Computed values

When orthorhombic Sc₃Ni₂Si₃ in Cmcm (r2SCAN-relaxed structure, a < b < c) is calculated with HSE, the areal ballistic conductance for transport normal to the (111) plane is 0.288 ×10¹⁵ S/m².

When the Moᵢ defect in wurtzite BeO in P6₃mc is calculated with r2SCAN with HSE06 band edges (remark: a lower state may be missing; less sure for a partly filled d or f shell; an unsure finite-size correction; the carriers may be the host's own; a charge may not be stable; the host's gap may be too narrow; the guest may have taken a host atom's site), the (5+/4+) level relative to the valence band maximum is 0.76 eV and the (5+/4+) level's depth below the conduction band minimum is 8.81 eV.

When the etch step *WO2 + *F → WO2F(g) (the W is an adatom, and takes F from the terrace) on (110) surface of tungsten carrying 8.0 F per nm² on the terrace (1.13 nm² supercell) is calculated with RPBE//r2SCAN+rVV10 (remark: not checked against measurements; the open-shell product is less sure), the reaction energy including product desorption is 2.51 eV, the desorption energy of the gaseous reaction product is 2.58 eV and the energy cost of releasing the gaseous product from its lowest adsorbed form found is 3.08 eV.

We ran rev-vdW-DF2 on a vacancy of Se beside a vacancy of Se in the same plane in free-standing monolayer 1T-ZrSe2 (remark: a shallow level, mostly set by the cell's size; depends on the cell's size; an unsure charge correction; such values missed their lab check) and found that its (2+/1+) level relative to the valence band maximum is 0.07 eV, its (2+/1+) level's depth below the conduction band minimum is 0.39 eV and its vacuum-referenced (+2/+1) charge transition level is -5.69 eV.

When an O atom (bonded to 1 In and 2 Ga; 3.05 Å from the defect) at an O vacancy (charge 0; the missing O was bonded to 2 In and 1 Ga; nearest metals Ga at 1.6 Å, In at 2.2 Å, In at 2.6 Å, Ga at 3.0 Å and In at 3.6 Å) in amorphous In-Ga oxide (In:Ga = 3:1) is calculated with r²SCAN (remark: not checked against measurements; a learned potential made the glass; with the core hole its sign may differ), the O 1s binding energy shift in the initial-state approximation, relative to the O mean in the pristine film is 0.20 eV and the initial-state oxygen 1s core-electron binding energy minus that of the same atom without the defect is -0.01 eV.

We ran r2SCAN+rVV10//rev-vdW-DF2 on dissociation of adsorbed Ni(CH₂CHCH₂) into Ni(CH₂CCH₂)* and H* on Si-terminated NiSi₂(111) (remark: this method puts whole depositions too far uphill) and found that its reaction energy for separately adsorbed reactants and products is 0.78 eV.

When the band of the O-H stretch of OH bonded to Si (one mode per cell) at the reacting site after the step O-HfCl3* + NH3 → O-HfCl2(NH2)* + HCl (earlier: HfCl4 binds at O-H and loses Cl as HCl) on hydroxylated (101) face of α-cristobalite SiO₂ with 4.9 OH nm⁻² present as single silanols (1.6 nm² surface cell) is calculated with rev-vdW-DF2 (remark: not checked against measurements; the product may have lower forms), the integrated IR absorption intensity per cell, polarised along the surface normal is 3.7 km/mol.

We ran r²SCAN on wurtzite ZnO alloyed with Na and Al at 8.33% and 8.33% of the cation sites, respectively (fully relaxed Zn₄₀Na₄Al₄O₄₈ supercell, one special quasi-random structure) (remark: not checked against measurements) and found that its ε11^S (static, ⊥ c) is 8.78 and its static dielectric constant parallel to c at constant strain, ε∥^S is 9.61.

We ran LDA on wurtzite GaN with 33.3% Y on the cation sublattice ((0001) growth plane, 0% biaxial strain, disorder represented by a single quasi-random Ga₃₂Y₁₆N₄₈ supercell) (remark: not checked against measurements) and found that its c-axis longitudinal speed of sound under open-circuit conditions is 6.47 km/s.

We ran binary-encounter-Bethe (BEB) theory on Hartree-Fock orbitals with an ωB97M-V threshold on gaseous [Al(NMe2)3]2 (name: tris(dimethylamido)aluminium dimer) (remark: not checked against measurements) and found that its electron-impact TICS at 8 eV is 0.143 Å², its electron-impact TICS at 10 eV is 1.11 Å², its electron-impact TICS at 12 eV is 2.59 Å², its electron-impact TICS at 15 eV is 6.43 Å², its electron-impact TICS at 20 eV is 16.9 Å² and its electron-impact TICS at 30 eV is 33.3 Å².

We ran RPBE//rev-vdW-DF2 on the reaction RuSi(s) + SiH2I2(g) → 1/2 Ru2Si3(s) + 1/2 SiI4(g) + H2(g) (remark: not checked against measurements) and found that its reaction energy without zero-point or thermal corrections is -0.22 eV, its reaction free energy at 200 °C with each gas at 1 bar is -0.38 eV, its reaction free energy at 300 °C with each gas at 1 bar is -0.41 eV and its reaction free energy at 400 °C with each gas at 1 bar is -0.44 eV.

When O migration by the interstitial mechanism in Ni2Si in Pnma is calculated with r²SCAN (remark: not checked against measurements), the activation energy for migration along [010] neglecting zero-point energy is 1.05 eV and the ZPE-corrected diffusion barrier along [010] is 1.05 eV.

We ran r2SCAN-D4//PBE0-D3(BJ) on the gas-phase reaction AsH2Cl → AsH + HCl (remark: not checked against measurements) and found that its heat of reaction at 298 K (ΔH, negative if exothermic) is 169.0 kJ mol⁻¹.

We ran HSE on the Li(Hf) defect in monoclinic HfO₂ in P2₁/c (charge -2, spin 1/2, about C1 symmetry, nucleus: O with 2 Hf at 2.14 to 2.21 Å and 1 Li at 2.18 Å, with the most spin) (remark: this charge is never the stable one) and found that its net p-electron spin within the atom's projector augmented-wave sphere is 0.695 electrons.

We ran optB88-vdW//rev-vdW-DF2 on the reaction Ta(N(CH3)2)4* → Ta(N(CH3)2)3* + N(CH3)2* on N-terminated ε-TaN(10-11) (remark: the same calculation in rev-vdW-DF2 missed its lab check) and found that its activation energy from the adsorbed reactant is 0.03 eV.

When gaseous HfCl3(O2CH)⁺ (doublet, cation of: trichloro(formato)hafnium) is calculated with ωB97X-D3(BJ), the Hirshfeld charge of the hafnium atom is 0.86 e, the minimum Hirshfeld charge on a single Cl atom is -0.05 e, the most positive chlorine Hirshfeld atomic charge is 0.09 e, the Hirshfeld charge on the formato ligand is 0.00 e, the Hirshfeld atomic spin population of hafnium is 0.00 and the minimum Hirshfeld spin population on any Cl atom is 0.00.

When the reaction SiH3* → SiH2* + H* (decomposition of an adsorbed fragment; the group's H moves to a surface C atom that is two bonds from its site) at two neighbouring atoms of a step's edge (C-SiH3 and bare C) on otherwise H-covered 4H-SiC(0001) with bilayer steps (2.62 nm² cell) is calculated with transition-state theory on r2SCAN+rVV10 (remark: this method missed its lab check on barriers), the log10[k(1100 °C)/s⁻¹] is 10.6, the log10[k(1350 °C)/s⁻¹] is 11.0 and the log10[k(1600 °C)/s⁻¹] is 11.3.

We ran HSE on Cu on In's site in bixbyite In2O3 in Ia-3 (charge -1, spin 1/2, on the In site with 6 O at a mean 2.19 Å, about C2 symmetry, nucleus: Cu with 4 O at 1.99 to 2.17 Å, part of the defect and with the most spin) and found that its site spin magnetisation (Voronoi-cell integration) is 0.762 electrons, its PAW-sphere s spin population of the atom is 0.005 electrons, its net p-electron spin within the atom's projector augmented-wave sphere is -0.002 electrons and its d-orbital spin population in the atom's PAW sphere is 0.770 electrons.

When the surface reaction RuCl₂(ads) + H(ads) → RuCl(ads) + HCl(ads) on Ru(0001) is calculated with r2SCAN+rVV10//rev-vdW-DF2 (remark: the same calculation in rev-vdW-DF2 missed its lab check; only an estimate, as no saddle converged), the barrier height from the separately adsorbed reactants is 2.06 eV.

We ran r2SCAN-D4//ωB97X-D3(BJ) on the gas-phase dissociative ionization e⁻ + Si(nBu)F3 → SiF3 + nBu⁺ (rearranged) + 2 e⁻ (remark: not checked against measurements) and found that its thermochemical onset at 0 K is 10.98 eV.

When polar orthorhombic (Pca21) HfO2 with Gd on 3.12% of the cation sites and Ta on 3.12% of the cation sites (stress-free, one quasi-random Hf30GdTaO64 cell, lowest unconstrained path found for polarization reversal in 32 formula units) is calculated with r²SCAN (remark: not checked against measurements), the activation barrier for ferroelectric switching is 62.7 meV per formula unit.

When interstitial O in Ta in Im-3m (most stable site, O next to 6 Ta, O taken from H2O with release of H2) is calculated with r²SCAN (remark: this method missed its lab check on heats of solution), the solution energy without ZPE correction is -1.67 eV and the heat of solution with zero-point correction is -1.89 eV.

We ran ωB97M-V/C-PCM//B3LYP-D4 on HF₂⁻-induced Si–Si bond breaking in water at a SiH(OH)-Si edge position of the H-passivated Si10 cage mimicking Si(100) (3 additional explicit water molecules, 1 M etchant, associative mechanism) (remark: this method missed its lab check; the change with temperature is unreliable; the vibrations don't confirm a saddle) and found that its log10 of the per-bond transition state theory rate in s⁻¹ at 80 °C in 1 M etchant is 3.3.

We ran r2SCAN ΔSCF on r2SCAN+rVV10 geometries on an O atom (in C3H9GeO3; bonded to C and Ge, and to Cu of the surface; one of 2 alike) of reacted Ge(OMe)4 (split into C3H9GeO3 (on Cu) and CH3O (on Cu)) on bare Cu(111) surface (surface concentration Γ = 1.14 nm⁻²) (remark: its lab check passed, but had no case like this; other products may be lower) and found that its O 1s binding energy (referenced to the Fermi level, calibrated to one measured line) is 531.38 eV.

When Ge-substituted ZrO₂ with the tetragonal P42/nmc structure and an Ge cation fraction of 6.25% (epitaxial constraint: polar phase (001), biaxial strain -1%, orientation of lowest energy for this phase, 1 SQS, Zr₃₀Ge₂O₆₄) is calculated with r²SCAN (remark: the same calculation in r2SCAN+rVV10 missed its lab check), the energy referenced to the polar Pca21 film is -12.4 meV per formula unit.

When β-Ga2O3 (C2/m) with Sb on 2.5% of the Ga sites (9.5×10²⁰ cm⁻³) (periodic array of neutral dopants, site beside 6 O, at the undoped r2SCAN lattice, site symmetry m, no spin-orbit coupling) is calculated with LAK on r2SCAN geometries (remark: not checked against measurements), the computed VBM-referenced mean energy of the in-gap impurity band (IB) is 2.43 eV, the computed low-energy edge of the impurity band in the forbidden gap, measured from the VB top is 2.24 eV, the computed highest energy of the in-gap dopant band relative to the VB edge is 2.47 eV, the fractional occupation of the impurity band in the band gap is 100 %, the projection of the in-gap impurity band onto the Sb atom is 35 % and the total projected weight of the in-gap impurity states on Sb's neighbors is 50 %.

We ran HSE06-D3(BJ)//r2SCAN+rVV10 on the reaction N-H* + RuCp2 → N-Ru(C5H5)* + CpH (RuCp2 = bis(cyclopentadienyl)ruthenium) at a full inhibitor layer of acetic acid (bound by AcOH + NH2* → C2H3O2* + NH3; 4.3 per nm²) on a-Si₃N₄ slab terminated by NH₂ (4.3 nm⁻²) and NH (4.3 nm⁻²) (surface cell area 1.16 nm²) (remark: not checked against measurements; its edge-sharing tetrahedra may be unusually reactive; one patch of a glass that a learned potential made; the slab has a lower form) and found that its transition-state energy relative to the separated reactants is 2.82 eV, its surface reaction barrier starting from the adsorbed state is 3.63 eV, its transition-state destabilization by the inhibitor (positive if raised), inhibited minus uninhibited surface at their respective best sites is 0.96 eV, its reaction energy from the separated reactants to the adsorbed products is 1.82 eV and its ΔEr for non-interacting reactants going to non-interacting products is 3.04 eV.

We ran optB86b-vdW on r2SCAN geometries on Mn migration by the vacancy mechanism in TiC in Fm-3m (on C's site, paired with a vacancy of C) (remark: not checked against measurements; a lower path may be missing; activation energies built on it missed their lab check) and found that its 3D migration barrier is 1.44 eV and its highest transition-state energy among the impurity hops, referenced to the ground-state impurity–vacancy complex is 0.66 eV.

When N trapped at a vacancy of Pd in hexagonal Pd₂Si in P6̄2m (lowest-energy V_Pd site, N neighbors: 2 Si, incl. E_f(V_Pd), μ_N from N₂(g), μ_Pd from pure Pd) is calculated with r²SCAN (remark: not checked against measurements), the solution energy without ZPE correction is 2.92 eV and the heat of solution with zero-point correction is 2.92 eV.

We ran r2SCAN+rVV10 on rescaled r2SCAN geometries on F trapped at a vacancy of Nb in tetragonal NbAl₃ in I4/mmm (F coordinated by 2 Al) (remark: not checked against measurements) and found that its interstitial F–vacancy binding energy without zero-point correction (positive = attractive) is 2.40 eV and its vacancy trap binding energy for the fluorine interstitial (attraction positive, r2SCAN ZPVE included) is 2.42 eV.

When pseudomorphic Hf/Ti(0001) is calculated with r2SCAN+rVV10 (remark: this method missed its lab check on wetting; the slab's magnetism may be an artefact), the ΔE per atom for adding monolayer 1 from unstrained bulk metal (< 0 for wetting) is 0.26 eV, the energy change per atom on transferring metal from its unstrained bulk to monolayer 2 is 0.26 eV, the energy change per atom on transferring metal from its unstrained bulk to monolayer 3 is 0.22 eV, the change in surface free energy from the first ML at 0 K, with the metal chemical potential set to the bulk metal is 0.56 J/m^2, the first-layer binding energy per atom with respect to isolated gas-phase atoms (positive if bound) is 6.43 eV and the first-monolayer subsurface energy relative to the surface overlayer, per atom (negative if burial is favoured) is 0.04 eV.

When an isolated system of one neutral rubidium atom and one neutral silver atom (lowest electronic state found, unrestricted calculation) is calculated with scalar-relativistic r2SCAN, the ⟨S²⟩(R = 1.3 Å) is 0.00, the ⟨S²⟩(R = 1.4 Å) is 0.00, the ⟨S²⟩(R = 1.5 Å) is 0.00, the ⟨S²⟩(R = 1.6 Å) is 0.00, the ⟨S²⟩(R = 1.8 Å) is 0.00 and the ⟨S²⟩(R = 2 Å) is 0.00.